DFT results

formula & space group & case & functional & remark & result \\
\hline
Rh3Co2 & Cmmm & - & HSE06 & - & electronic density of states near the Fermi level (within about 0.2 eV) 0.601 states/eV per atom; DOS spin polarization near E$_F$ -59.65 %; max. atomic spin moment m$_s$ 2.387 μ_B \\
tetragonal MgAu$_5$Zn$_2$ & I4/mmm & - & PBEsol & - & electronic density of states near the Fermi level (within about 0.2 eV) 0.232 states/eV per atom; isotropic shear modulus μ (Hill approximation) 32.34 GPa; E$_{VRH}$ 90.09 GPa; elastic constant C$_{11}$ 184.4 GPa; elastic constant C$_{13}$ 131.0 GPa; elastic constant C$_{33}$ 160.0 GPa \\
tetragonal Mn$_4$Co$_5$ & I4/mmm & +3.6% [100] uniaxial strain, lateral dimensions fixed & r²SCAN & - & electronic density of states near the Fermi level (within about 0.2 eV) 0.400 states/eV per atom; DOS spin polarization near E$_F$ -26.62 %; max. atomic spin moment m$_s$ 3.587 μ_B; E$_{strained}$ − E$_{unstrained}$ 9.469 meV atom⁻¹; uniaxial stress (+ tensile, − compressive) 6.678 GPa \\
tetragonal Fr$_2$PtF$_5$ & P4/mmm & - & OFR2 & - & electronic density of states near the Fermi level (within about 0.2 eV) 0.062 states/eV per atom \\
rhombohedral ordered Sn$_{0.6}$Si$_{0.4}$ & R$\bar{3}$m & at a pressure of 1 GPa & optPBE-vdW & - & electronic density of states near the Fermi level (within about 0.2 eV) 0.057 states/eV per atom \\
tetragonal Zr$_2$CoZn & P4/mmm & at the lattice parameters of Ti$_2$CoZn & r²SCAN & - & electronic density of states near the Fermi level (within about 0.2 eV) 0.684 states/eV per atom; mean Fermi velocity ⟨v$_F$⟩ 3.536 10⁵ m/s \\
monoclinic Zr$_2$CoSb & P2$_1$/m & - & r²SCAN & - & electronic density of states near the Fermi level (within about 0.2 eV) 0.680 states/eV per atom; isotropic shear modulus μ (Hill approximation) 62.65 GPa; E$_{VRH}$ 161.0 GPa; ν$_{VRH}$ 0.285; isotropic aggregate V$_P$ 5.226 km s⁻¹; shear sound speed (polycrystalline) 2.867 km s⁻¹ \\
cubic CdAg$_3$ & Pm$\bar{3}$m & - & r²SCAN & - & electronic density of states near the Fermi level (within about 0.2 eV) 0.261 states/eV per atom; mean Fermi velocity ⟨v$_F$⟩ 13.35 10⁵ m/s \\
trigonal CrSeS & P3m1 & - & SCAN & - & electronic density of states near the Fermi level (within about 0.2 eV) 0.493 states/eV per atom; mean Fermi velocity ⟨v$_F$⟩ 4.316 10⁵ m/s; DOS spin polarization near E$_F$ 54.88 %; max. atomic spin moment m$_s$ 2.554 μ_B \\
Co2Se & Cmcm & on the lattice of Co2Te & r²SCAN+rVV10 & - & electronic density of states near the Fermi level (within about 0.2 eV) 0.805 states/eV per atom; DOS spin polarization near E$_F$ -41.47 %; max. atomic spin moment m$_s$ 1.835 μ_B \\
tetragonal ScRh$_2$PtB & P4/mmm & at the lattice parameters of ScRh$_2$NiB & LDA & - & electronic density of states near the Fermi level (within about 0.2 eV) 0.071 states/eV per atom \\
tetragonal Ti$_7$Ni & I4/mmm & - & PBEsol & - & electronic density of states near the Fermi level (within about 0.2 eV) 1.710 states/eV per atom \\
orthorhombic W$_2$B$_3$ & Cmcm & at the lattice parameters of Cr$_2$B$_3$ & LDA+SOC & - & electronic density of states near the Fermi level (within about 0.2 eV) 0.307 states/eV per atom \\
tetragonal Sc$_2$TiNbGe$_2$ & P$\bar{4}$m2 & under biaxial strain of -3% in the (001) plane & OFR2 & - & electronic density of states near the Fermi level (within about 0.2 eV) 0.899 states/eV per atom \\
trigonal PtSnMoS$_6$ & P3m1 & at the lattice parameters of PtSnMoSe$_6$ & r²SCAN & - & electronic density of states near the Fermi level (within about 0.2 eV) 0.311 states/eV per atom \\
monoclinic Y$_8$ON & C2 & - & PBEsol & - & electronic density of states near the Fermi level (within about 0.2 eV) 1.208 states/eV per atom \\
hexagonal HfPdGa & P$\bar{6}$2m & - & PBEsol & doubtful & electronic density of states near the Fermi level (within about 0.2 eV) 0.370 states/eV per atom \\
tetragonal Pb$_2$ZnSnTe$_4$ & P4/mmm & at a pressure of 0.5 GPa & HSE06 & - & electronic density of states near the Fermi level (within about 0.2 eV) 0.075 states/eV per atom \\
tetragonal ruthenium dioxide (RuO$_2$) & P4$_2$/mnm & - & r²SCAN & - & electronic density of states near the Fermi level (within about 0.2 eV) 0.510 states/eV per atom; isotropic shear modulus μ (Hill approximation) 103.8 GPa; E$_{VRH}$ 277.6 GPa; elastic constant C$_{11}$ 322.0 GPa; elastic constant C$_{12}$ 270.5 GPa; elastic constant C$_{13}$ 209.0 GPa \\
PdSn & Pnma & +1.6% uniaxial strain along [010], other dimensions held & WC & - & electronic density of states near the Fermi level (within about 0.2 eV) 0.261 states/eV per atom \\
tetragonal BaV$_2$PbO$_6$ & P4/mmm & - & r²SCAN & - & electronic density of states near the Fermi level (within about 0.2 eV) 0.318 states/eV per atom; DOS spin polarization near E$_F$ 99.68 %; max. atomic spin moment m$_s$ 1.071 μ_B \\
trigonal AsS$_2$ & P$\bar{3}$m1 & - & HSE06+D3(BJ) & - & electronic density of states near the Fermi level (within about 0.2 eV) 0.352 states/eV per atom; mean Fermi velocity ⟨v$_F$⟩ 6.264 10⁵ m/s \\
Ti4CrN4 & I4/m & +3.6% biaxial strain in the (001) plane, other dimensions held & PBEsol & - & electronic density of states near the Fermi level (within about 0.2 eV) 0.517 states/eV per atom; DOS spin polarization near E$_F$ -24.55 %; max. atomic spin moment m$_s$ 1.471 μ_B; E$_{strained}$ − E$_{unstrained}$ 41.82 meV atom⁻¹; average in-plane stress (tensile positive) 15.10 GPa \\
Au3Cu & Pm-3m & +2% biaxial strain in the (111) plane, other dimensions held & r²SCAN & doubtful & electronic density of states near the Fermi level (within about 0.2 eV) 0.322 states/eV per atom; mean Fermi velocity ⟨v$_F$⟩ 9.173 10⁵ m/s; E$_{strained}$ − E$_{unstrained}$ 12.04 meV atom⁻¹ \\